Simulation summary

Formula, Space group, System, Method, Remark, Result
Pt (platinum), #225, "free-standing 1.95 nm diameter [110] nanowire, 55 atoms/cell, 300 K, I ∥ wire axis, site-projected within atomic spheres", PBEsol, the k-mesh may miscount a channel, G_undercoordinated/G_total (ballistic) 37.0 %
"Si(110), with one H on each top Si atom", -, "reaction Si-H* + Si2H6 → Si-SiH3* + SiH4, 1.25 nm² cell", ωB97M-V//r2SCAN+rVV10, r2SCAN+rVV10 missed its lab check on barriers, ΔE‡ (from the adsorbed state) 2.69 eV; transition-state energy referenced to the reactants at infinite separation 2.39 eV
β-Si3N4, P63/m, "Se on N's site, on the N site with 3 Si neighbours at a mean 1.74 Å, net spin 0 μB at charge -1 and 1 μB at charge -2, in a metastable form at charge -1", r2SCAN, "it has rearranged away from the named sites; one charge is never the lowest (negative U); such barriers missed their lab check, and real ones can be far lower", "Marcus barrier for electron capture in charge state -1 0.02 eV; Eb (Marcus), hole capture, q = -2 1.39 eV"
fcc copper, -, "vacancy-assisted diffusion of substitutional Nb on Cu sites, path: the lowest for long-range travel", PBEsol, a rival form or path lies close; this method missed its lab check, "Em(ΔV/V0 = -1.5%, hydrostatic strain) 0.757 eV; Em(ΔV/V0 = +1.5%, hydrostatic strain) 0.691 eV; Em at -2% biaxial (111) in-plane strain, most favourable orientation 0.784 eV; Em at +2% biaxial (111) in-plane strain, most favourable orientation 0.686 eV; diffusion barrier for the most favourable orientation under uniaxial [100] loading, strain -1% 0.693 eV; diffusion barrier for the most favourable orientation under uniaxial [100] loading, strain +1% 0.683 eV"
dissociative electron attachment to gas-phase ZrHF3 yielding ZrF3⁻ + H, -, -, PBE0-D3(BJ)//ωB97X-D3(BJ), not checked against measurements, minimum energy thermochemically required for the reaction at 0 K 2.11 eV
surface reaction CH2NH* → CH2N* + H* on the Si-terminated PtSi(011) surface (axes b < a < c), -, -, harmonic transition-state theory on r2SCAN+rVV10//rev-vdW-DF2, the same calculation in rev-vdW-DF2 missed its lab check on barriers, "log10 of the forward rate coefficient in s⁻¹ at 200 °C -1.9; log10 of the forward rate coefficient in s⁻¹ at 300 °C 0.9; log10 of the forward rate coefficient in s⁻¹ at 400 °C 2.8; log10(k_rev/s⁻¹) at 300 °C, per site at unit coverages 0.7; log10 of the reaction probability per incident gas molecule at 300 °C 0.0"
amorphous SiO2 with 4.1 OH per nm², -, "inhibitor layer of pyridine (bound by pyridine → pyridine*), 1.45 nm² cell", r2SCAN+rVV10, this method missed its lab check on layers' densities and losses; one more molecule would fit; one patch of a glass that a learned potential made; the slab has a lower form; this layer may not form, reaction energy per newly adsorbed molecule as the surface density rises from 1.4 to 2.1 molecules/nm² -0.77 eV; reaction energy per newly adsorbed molecule as the surface density rises from 2.1 to 2.8 molecules/nm² -0.64 eV
"InGaZnO4 (amorphous, low density, 5.24 g/cm³)", -, "O atom (bonded to 2 In and 2 Zn; 3.67 Å from the defect) at an O vacancy (charge 0; the missing O was bonded to 2 In and 2 Zn; nearest metals In at 1.7 Å, Zn at 1.9 Å, In at 2.1 Å, Zn at 2.1 Å and Ga at 3.4 Å)", r2SCAN, "such values missed their lab check; a learned potential made the glass; the sign means little, as η is near 1", NQCC C_Q for ¹⁷O 2.48 MHz; asymmetry parameter η of the electric field gradient tensor 0.91
"initially bare Ir(111), after adsorbing 15.7 Cl per nm²", -, "reaction Cl(g) → Cl(surface), 0.76 nm² cell", rev-vdW-DF2//r2SCAN+rVV10, "r2SCAN+rVV10 missed its lab check; a rebuilt layer, which a real surface needn't reach", mean ΔE_rxn from zero up to this coverage -2.48 eV
gas-phase DI channel e⁻ + SeHF → 2e⁻ + SeF⁺ + H, -, -, CCSD(T)//ωB97X-D3(BJ), not checked against measurements, minimum energy thermochemically required for the reaction at 0 K 12.85 eV
"near-interfacial V_O defect with one F atom added, a-Al2O3 on a-InGaZnO4", -, 0.2 Å from interface 1 on the amorphous InGaZnO4 side, HSE06, one site in one model; shallow levels aren't counted, stable charge q between the valence and conduction band edges of a-InGaZnO4 1 e
bare Ru(0001), -, "C atom (bonded to O and Co, and to 3 Ru of the surface; one of 2 alike) of intact adsorbed CoCp(CO)2, coverage 0.99 per nm²", RPBE ΔSCF on r2SCAN+rVV10 geometries, "its lab check passed, but had no case like this; at best metastable, as a reacted form is lower", C 1s core-level binding energy relative to EF (calibrated against one experimental peak) 285.28 eV
reaction Rh(C2H4)2Cp(g) + 5/2 CH3OH(g) → Rh(s) + 2 C2H4(g) + 5/2 HCHO(g) + 5/2 C2H2(g) + 5/2 H2(g), -, -, r2SCAN+rVV10//rev-vdW-DF2, "this method missed its lab check, putting depositions too far uphill", "ΔE_rxn (electronic) 9.32 eV; Gibbs reaction energy at 200 °C, all gases at 1 bar each 4.13 eV; Gibbs reaction energy at 300 °C, all gases at 1 bar each 3.25 eV; Gibbs reaction energy at 400 °C, all gases at 1 bar each 2.37 eV"
gas-phase reaction La(iPr-fmd)3 + NH3 → La(NH2)(iPr-fmd)2 + HiPr-fmd, -, "iPr-fmd: N,N'-diisopropylformamidinato", ωB97M-V//PBE0-D3(BJ), not checked against measurements, "298 K reaction enthalpy 115.0 kJ/mol; free energy change ΔG for the reaction at 298 K, 1 bar 93 kJ/mol; free energy change ΔG for the reaction at 500 K, 1 bar 75 kJ/mol; free energy change ΔG for the reaction at 700 K, 1 bar 56 kJ/mol"
t-phase HfO2 (P42/nmc) with 6.25% La (cation-site basis) and 1.56% compensating O vacancies (O-site basis), -, "in-plane lattice fixed to the polar phase's (111) plane at -2% biaxial strain, most stable orientation of this phase, one Hf30La2O63 special quasirandom structure", HSE06 on r2SCAN+rVV10 geometries, "not checked against measurements; the tetragonal cell is distorted, and is tetragonal only on average", calculated energy gap (counting any defect levels) 5.79 eV
product complex of the gas-phase ligand exchange Ni(acac)2 + AlH3 → NiH(acac) + AlH2(acac), -, triplet; acac: acetylacetonate, r2SCAN-D4//ωB97X-D3(BJ), not checked against measurements; a ground state's spin is unsure, ΔH_298 with respect to the isolated reactants -188.2 kJ/mol